DFT results

PBEsol+DMFT predicts that the point defect Pt$_\text{Si}$ in linzhiite (iron disilicide) (25% Pt doping) has a largest persistent d-electron local moment in the paramagnet of 0.331 μB and a maximum instantaneous local moment of a d shell of 1.690 μB.

PBEsol+DMFT predicts that the point defect Co$_\text{Pt}$ (site 4 of 4) in Pt$_{9}$Fe$_{2}$Sc (P4/mmm, tetragonal) (11.1% Co doping) (remark: not the ground state) has a largest persistent d-electron local moment in the paramagnet of 2.908 μB and a maximum instantaneous local moment of a d shell of 3.045 μB.

PBEsol+DMFT predicts that the point defect Co$_\text{Ru}$ in RuMo$_{3}$ (Pm-3n, cubic) (25% Co doping) has a largest persistent d-electron local moment in the paramagnet of 0.499 μB and a maximum instantaneous local moment of a d shell of 1.770 μB.

PBEsol+DMFT predicts that Cu$_{6}$LuO$_{8}$ (Fm-3m, cubic) has a largest persistent d-electron local moment in the paramagnet of 0.552 μB and a maximum instantaneous local moment of a d shell of 0.901 μB.

PBEsol+DMFT predicts that the neutral point defect Cr$_\text{i}$ in Cr$_{4}$InAuS$_{8}$ (F-43m, cubic) (supercell size: 28 atoms) has a largest persistent d-electron local moment in the paramagnet of 4.270 μB and a maximum instantaneous local moment of a d shell of 4.358 μB.

PBEsol+DMFT gives the (111) facet of MnRb$_{2}$I$_{6}$ (Fm-3m, cubic) (t$_{film}$ = 6.4 Å) a largest persistent d-electron local moment in the paramagnet of 3.749 μB and a maximum instantaneous local moment of a d shell of 3.916 μB.

PBEsol+DMFT predicts that the (10-11) surface of Co2CuSn4 (R-3m) (7.0 Å film) has a largest persistent d-electron local moment in the paramagnet of 0.323 μB, a maximum instantaneous local moment of a d shell of 1.408 μB and a mass enhancement factor of 1.366.

PBEsol+DMFT predicts that the neutral point defect Nb$_\text{Fe}$ in Sn$_{2}$PtFeNb$_{2}$ (I-42d, tetragonal) (supercell size: 24 atoms) has a largest persistent d-electron local moment in the paramagnet of 0.285 μB and a maximum instantaneous local moment of a d shell of 1.747 μB.

PBEsol+DMFT gives the (0001) facet of Sn$_{2}$V (P6$_{4}$22, hexagonal) (t$_{film}$ = 9.7 Å) a largest persistent d-electron local moment in the paramagnet of 2.895 μB and a maximum instantaneous local moment of a d shell of 3.241 μB.

PBEsol+DMFT predicts that Ni$_{2}$Pt$_{2}$CoFe$_{3}$ (Pmmm, orthorhombic) has a largest persistent d-electron local moment in the paramagnet of 2.554 μB and a maximum instantaneous local moment of a d shell of 2.787 μB.

PBEsol+DMFT gives the (11-20) facet of AlCrTiC (P-6m2, hexagonal) (t$_{film}$ = 4.4 Å) a largest persistent d-electron local moment in the paramagnet of 0.199 μB, a maximum instantaneous local moment of a d shell of 1.918 μB and a mass enhancement factor of 1.153.

PBEsol+DMFT predicts that VMoNb$_{2}$S$_{8}$ (Pmm2, orthorhombic) has a largest persistent d-electron local moment in the paramagnet of 0.747 μB and a maximum instantaneous local moment of a d shell of 1.895 μB.

PBEsol+DMFT predicts that ZnNiCoTi (I-4m2, tetragonal) has a largest persistent d-electron local moment in the paramagnet of 0.201 μB, a maximum instantaneous local moment of a d shell of 1.637 μB and a mass enhancement factor of 1.335.

PBEsol+DMFT gives Sn$_{2}$VTaSe$_{8}$ (P-1, triclinic) a largest persistent d-electron local moment in the paramagnet of 1.812 μB and a maximum instantaneous local moment of a d shell of 2.326 μB.

PBEsol+DMFT gives the point defect Fe$_\text{Co}$ (site 3 of 4) in Pd$_{3}$Co$_{7}$ (P-6m2, hexagonal) (14.3% Fe doping) a largest persistent d-electron local moment in the paramagnet of 2.622 μB and a maximum instantaneous local moment of a d shell of 2.805 μB.

PBEsol+DMFT gives the (010) facet of Co$_{5}$Fe (Cmmm, orthorhombic) (t$_{film}$ = 15.8 Å) a largest persistent d-electron local moment in the paramagnet of 2.092 μB and a maximum instantaneous local moment of a d shell of 2.520 μB.

PBEsol+DMFT gives the (010) facet of NiSrF$_{4}$ (Cmc2$_{1}$, orthorhombic) (t$_{film}$ = 7.2 Å) (remark: not the ground state) a largest persistent d-electron local moment in the paramagnet of 1.930 μB and a maximum instantaneous local moment of a d shell of 1.948 μB.

PBEsol+DMFT predicts that the (11-20) surface of RbCrSe2 (R3m) (5.7 Å film) has a largest persistent d-electron local moment in the paramagnet of 3.297 μB and a maximum instantaneous local moment of a d shell of 3.491 μB.

PBEsol+DMFT gives the (010) facet of Zn$_{6}$MnMg (Amm2, orthorhombic) (t$_{film}$ = 12.4 Å) a largest persistent d-electron local moment in the paramagnet of 2.531 μB and a maximum instantaneous local moment of a d shell of 2.885 μB.

PBEsol+DMFT predicts that PdBa$_{2}$O$_{2}$F$_{2}$ (I4/mmm, tetragonal) has a largest persistent d-electron local moment in the paramagnet of 0.059 μB and a maximum instantaneous local moment of a d shell of 0.828 μB.

PBEsol+DMFT predicts that VNiCo$_{4}$S$_{8}$ (R3m, rhombohedral) has a largest persistent d-electron local moment in the paramagnet of 0.974 μB and a maximum instantaneous local moment of a d shell of 1.773 μB.

PBEsol+DMFT predicts that the point defect Ni$_\text{Co}$ in AlCo$_{2}$Mn (Fm-3m, cubic) (25% Ni doping) has a largest persistent d-electron local moment in the paramagnet of 3.286 μB and a maximum instantaneous local moment of a d shell of 3.497 μB.

PBEsol+DMFT predicts that GaFeMnV (F-43m, cubic) has a largest persistent d-electron local moment in the paramagnet of 0.697 μB and a maximum instantaneous local moment of a d shell of 2.042 μB.

PBEsol+DMFT gives Al$_{5}$Co$_{2}$ (R-3m, rhombohedral) a largest persistent d-electron local moment in the paramagnet of 0.324 μB, a maximum instantaneous local moment of a d shell of 1.388 μB and a mass enhancement factor of 1.572.